Simulation summary

aqueous cleavage of the Si-O bond of Si(OH)3-OH by water (helped by acetic acid), plus 3 explicit H2O, etchant conc. 1 M, proceeding associatively | ωB97M-V/SMD//B3LYP-D4 (remark: this method missed its lab check) | electronic energy of the reactant complex relative to the isolated reactants -45.8 kJ/mol | electronic energy of the first transition state (Si–O bond formation with 2 hydrogen transfers) with respect to the isolated reactants 22.3 kJ/mol | electronic energy of the intermediate (IM, adduct) relative to the separated-reactant asymptote -14.5 kJ/mol | electronic energy of the second transition state (Si–O bond breaking) with respect to the isolated reactants -8.6 kJ/mol | electronic energy of the post-reactive complex measured from the reactants at infinite separation -45.3 kJ/mol
H3PO4-promoted hydrolytic cleavage of the Si(NH2)2-NH bond (Si–N) in cyclic Si(NH2)2NH(SiH2NH)3 (a cluster model for silicon nitride) in water, plus 3 explicit H2O, etchant conc. 1 M, proceeding associatively | ωB97M-V/SMD//B3LYP-D4 (remark: this method missed its lab check) | electronic energy of the reactant complex relative to the isolated reactants -75.7 kJ/mol | electronic energy change from the separated reactants to the first transition state (forming the Si-O bond) -55.0 kJ/mol | electronic energy of adduct IM1 with respect to the separated reactants -109.7 kJ/mol | electronic energy ΔE of the second TS (transfer of 2 H) measured from the separated reactants -89.1 kJ/mol | ΔE_elec of INT2 (adduct) vs. separated reactants -136.4 kJ/mol | ΔE‡_elec (separated reactants → TS3, Si–O bond formation) -96.4 kJ/mol
scission of the Si-N bond of Si(NH2)(OH)2-N(SiH3)2 (a Si3N4 model cluster) by H2F3⁻ in aqueous solution, plus 3 explicit H2O, etchant conc. 1 M, proceeding associatively | ωB97M-V/SMD//B3LYP-D4 (remark: this method missed its lab check) | electronic energy of the reactant complex relative to the isolated reactants -78.2 kJ/mol | electronic energy change from the separated reactants to the first transition state (forming the Si-F bond) -62.9 kJ/mol | electronic energy of adduct IM1 with respect to the separated reactants -112.2 kJ/mol | relative electronic energy of TS2 (Si-F forming and H transfer) vs. separated reactants -83.4 kJ/mol | ΔE_elec of INT2 (adduct) vs. separated reactants -116.0 kJ/mol | E_rel of TS3 (2 H transfers, electronic energy, zero at isolated reactants) -87.3 kJ/mol
H2O2-mediated Al–O bond scission in the Al2O3 model cluster Al(OH)F(H2O)-OAl(OH)2(H2O) in water without cleavage of the etchant's O–O bond, microsolvated by 3 extra waters, 1 mol/L etchant, metal binds the entering ligand first | ωB97M-V/SMD//B3LYP-D4 (remark: this method missed its lab check; includes the metal's uptake of water; the metal may hold too few waters; forms with a further bridge, which can be much lower, were left out) | electronic energy of the reactant complex relative to the isolated reactants -108.5 kJ/mol
the aqueous cleavage of the Al-N bond of AlCl2(H2O)-NHAl(OH)2(H2O) (a cluster model of AlN) by H2O2 (keeping its O-O bond), 3 further explicit waters, etchant at 1 mol/L, a path on which the metal first binds the new group | ωB97M-V/SMD//B3LYP-D4 (remark: this method missed its lab check; includes the metal's uptake of water; the metal may hold too few waters; forms with a further bridge, which can be much lower, were left out) | electronic energy of the reactant complex relative to the isolated reactants -97.9 kJ/mol | electronic energy of the first transition state (Al–O bond formation with hydrogen transfer) with respect to the isolated reactants -57.4 kJ/mol | reaction intermediate electronic energy (bond not yet cleaved, incoming non-water group coordinated to the metal, zero at infinitely separated reactants) -82.4 kJ/mol | electronic energy of the second transition state (Al–N bond breaking) with respect to the isolated reactants -21.6 kJ/mol | electronic energy of the post-reactive complex measured from the reactants at infinite separation -125.1 kJ/mol
oxidation of the Si–Si bond in the silicon cluster model SiH2(SiH3)-SiH3 by HO2⁻ in aqueous solution, 4 extra explicit H2O, [etchant] = 1 M, multistep oxidation pathway | ωB97M-V/SMD//B3LYP-D4 (remark: this method missed its lab check) | electronic energy of the reactant complex relative to the isolated reactants -21.1 kJ/mol | electronic energy change from the separated reactants to the first transition state (forming the Si-O bond) -23.3 kJ/mol | ΔE_INT with the bond unbroken vs. separated reactants -35.0 kJ/mol | second-TS electronic energy referenced to the separated reactants, Si-O forms, Si-Si breaks, O-O breaks and H transfer 6.9 kJ/mol | electronic energy of the post-reactive complex measured from the reactants at infinite separation -551.0 kJ/mol
the aqueous cleavage of the Si-O bond of Si(OH)3-OSi(OH)3 (a cluster model of SiO2) by HF, 4 further explicit waters, etchant at 1 mol/L, associative path | ωB97M-V/SMD//B3LYP-D4 (remark: this method missed its lab check) | electronic energy of the reactant complex relative to the isolated reactants -65.6 kJ/mol | electronic energy change from the separated reactants to the first transition state (forming the Si-F bond) -27.8 kJ/mol | electronic energy of adduct IM1 with respect to the separated reactants -55.9 kJ/mol | Eel(TS2, H transfer) − Eel(separated reactants) -46.8 kJ/mol | ΔE_elec of INT2 (adduct) vs. separated reactants -50.9 kJ/mol | electronic energy ΔE of the third TS (rupture of the Si–O bond) measured from the isolated reactants -43.9 kJ/mol
acid hydrolysis of the Ge-H bond of Ge(SiH3)3-H (a cluster model of SiGe) with H3O⁺ in aqueous solution, 3 extra explicit H2O, [etchant] = 1 M, direct route, no adduct | ωB97M-V/SMD//B3LYP-D4 (remark: this method missed its lab check) | electronic energy of the reactant complex relative to the isolated reactants -22.1 kJ/mol | electronic energy of the transition state relative to the separated reactants (Ge-O forms, Ge-H breaks and H transfer) 99.5 kJ/mol | electronic energy of the post-reactive complex measured from the reactants at infinite separation 2.6 kJ/mol
the aqueous cleavage of the Si-Ge bond of Si(OH)3-GeH3 (a cluster model of SiGe) by acid hydrolysis with H3O⁺, 3 further explicit waters, etchant at 1 mol/L, associative path | ωB97M-V/SMD//B3LYP-D4 (remark: this method missed its lab check; probably too high, as the hydronium must stay beside the bond) | electronic energy of the reactant complex relative to the isolated reactants -38.3 kJ/mol | electronic energy change from the separated reactants to the first transition state (forming the Si-O bond) 11.6 kJ/mol | electronic energy of adduct IM1 with respect to the separated reactants 8.5 kJ/mol | electronic energy of TS2 (Si-Ge bond cleavage and H transfer) relative to the separated reactants 56.4 kJ/mol | electronic energy of the post-cleavage intermediate Int2 (new ligand on the central atom) relative to the separated-reactant asymptote 42.1 kJ/mol | E_rel of TS3 (3 H transfers, electronic energy, zero at isolated reactants) 50.5 kJ/mol
aqueous cleavage of the Ge-H bond of Ge(GeH3)3-H (a cluster model of germanium) by acid hydrolysis with H3O⁺, 3 extra explicit H2O, [etchant] = 1 M, direct route, no adduct | ωB97M-V/SMD//B3LYP-D4 (remark: this method missed its lab check) | electronic energy of the reactant complex relative to the isolated reactants -27.8 kJ/mol | apparent electronic barrier ΔE‡ from the separated reactants, Ge-O forms, Ge-H breaks and 2 H transfers 86.5 kJ/mol | electronic energy of the post-reactive complex measured from the reactants at infinite separation -13.1 kJ/mol
Si–C bond scission in Si(OH)3-CH3, a molecular model of low-k organosilicate glass, via acidic hydrolysis with H3O⁺ in water, 1 further explicit water, etchant at 1 mol/L, dissociative path | ωB97M-V/SMD//B3LYP-D4 (remark: this method missed its lab check; with so few waters the separated reactants lie too high, so the etchant seems too reactive) | electronic energy of the reactant complex relative to the isolated reactants -35.7 kJ/mol | electronic energy of the first transition state relative to the separated reactants (Si-C breaks and H transfer) 114.8 kJ/mol | electronic energy of the first intermediate relative to the separated reactants (with the bond broken and nothing in its place) 84.7 kJ/mol | Eel(TS2, H transfer) − Eel(separated reactants) 92.8 kJ/mol | electronic energy of the second intermediate relative to the separated reactants (with the bond broken and nothing in its place) 93.3 kJ/mol | electronic energy of the post-reactive complex measured from the reactants at infinite separation -90.9 kJ/mol
F⁻-induced scission of the Si-Br bond of the halogen-etched Si model cluster Si(SiH3)3-Br in water, plus 6 explicit H2O, etchant conc. 1 M, proceeding associatively | ωB97M-V/SMD//B3LYP-D4 (remark: this method missed its lab check) | electronic energy of the reactant complex relative to the isolated reactants -43.5 kJ/mol | electronic energy of the intermediate (IM, adduct) relative to the separated-reactant asymptote -95.0 kJ/mol | electronic energy of the post-reactive complex measured from the reactants at infinite separation -104.7 kJ/mol
Ga–O bond scission in Ga(OH)2(H2O)–OZn(OH)(H2O)2 (cluster model of In-, Ga-, Zn- or Sn-based oxides like IGZO or ITO) by H3PO4 in water, 3 extra explicit H2O, [etchant] = 1 M, direct route, no adduct | ωB97M-V/SMD//B3LYP-D4 (remark: this method missed its lab check; includes the metal's uptake of water; the metal may hold too few waters; forms with a further bridge, which can be much lower, were left out) | electronic energy of the reactant complex relative to the isolated reactants -140.9 kJ/mol | electronic energy of the transition state relative to the separated reactants (Ga-O forms, Ga-O breaks and H transfer) -92.9 kJ/mol | electronic energy of the post-reactive complex measured from the reactants at infinite separation -141.5 kJ/mol
the aqueous cleavage of the Si-F bond of Si(SiH3)3-F (a cluster model of silicon after a halogen's etch) by acid hydrolysis with H3O⁺, 4 further explicit waters, etchant at 1 mol/L, associative path | ωB97M-V/SMD//B3LYP-D4 (remark: this method missed its lab check; probably too high, as the hydronium must stay beside the bond) | electronic energy of the reactant complex relative to the isolated reactants -32.8 kJ/mol | electronic energy of the intermediate (IM, adduct) relative to the separated-reactant asymptote 2.0 kJ/mol | electronic energy of TS2 (Si-F bond cleavage and H transfer) relative to the separated reactants 16.8 kJ/mol | electronic energy of the post-reactive complex measured from the reactants at infinite separation -6.2 kJ/mol
aqueous cleavage of the Si-C bond of SiF3-C≡CH (a cluster model of a low-k film, as made or after a plasma) by acid hydrolysis with H3O⁺, plus 3 explicit H2O, etchant conc. 1 M, proceeding associatively | ωB97M-V/SMD//B3LYP-D4 (remark: this method missed its lab check; probably too high, as the hydronium must stay beside the bond) | electronic energy of the reactant complex relative to the isolated reactants -22.3 kJ/mol | electronic energy of the first transition state (Si–O bond formation with 2 hydrogen transfers) with respect to the isolated reactants 30.2 kJ/mol | electronic energy of the intermediate (IM, adduct) relative to the separated-reactant asymptote -23.1 kJ/mol | electronic energy of TS2 (Si-C bond cleavage and H transfer) relative to the separated reactants 69.6 kJ/mol | electronic energy of the post-reactive complex measured from the reactants at infinite separation -82.2 kJ/mol
splitting of SiH(GeH3)2-GeH3 (model cluster for SiGe) at its Si–Ge bond by the HF2⁻ anion together with the NH4⁺ cation in aqueous medium, with 3 extra water molecules treated explicitly, 1 mol L⁻¹ preassembled etchant, via an associative pathway | ωB97M-V/SMD//B3LYP-D4 (remark: this method missed its lab check) | electronic energy of the reactant complex relative to the isolated reactants -31.9 kJ/mol | electronic energy of the first transition state (Si–F bond formation with 2 hydrogen transfers) with respect to the isolated reactants 17.9 kJ/mol | electronic energy of adduct IM1 with respect to the separated reactants 11.3 kJ/mol | electronic energy of the post-cleavage intermediate Int2 (new ligand on the central atom) relative to the separated-reactant asymptote 38.7 kJ/mol | electronic energy of TS3 (H transfer) relative to the separated reactants 46.5 kJ/mol | electronic energy of the post-reactive complex measured from the reactants at infinite separation -88.8 kJ/mol